DFT results

La15GdO24 in No. 5, temp. 600 K / r2SCAN / a-axis κph within one 100 nm crystallite: 2.3 W m-1 K-1 / lattice thermal conductivity along the b axis within a single 100 nm grain: 2.4 W m-1 K-1 / κL ∥ c (within one 100 nm grain): 2.4 W m-1 K-1